Computed values

Calculations on hydrogen solute at the Σ9 (114)[1-10] coincidence-site-lattice symmetric tilt boundary in bcc molybdenum (lowest-energy interstitial site, one solute atom per 0.84 nm²) with r²SCAN (remark: this method missed its lab check) yield a solute binding energy relative to an interstitial site in bulk Mo, negative if bound of -0.89 eV.